DFT results

Ba2YSbO6 (Fm-3m, cubic), cell parameters taken from Ba2ScSbO6 by WC → computed E_gap 4.30 eV
ordered Cu3Sn0.5Ge0.5 (P-6m2, hexagonal) by r²SCAN → average DOS within approximately ±0.2 eV of the Fermi level 0.260 states/eV per atom
ordered Cs0.25Rb0.75I2 (Cm, monoclinic) by PBEsol+D3(BJ) (remark: doubtful: it includes the strain energy of another functional's geometry) → formation energy -1.41 eV atom⁻¹
Ti2Mo2C3 (C2/m), +2.25% biaxial strain in the (001) plane by r²SCAN (remark: without LO-TO splitting) → top zone-centre optical mode 718 cm^-1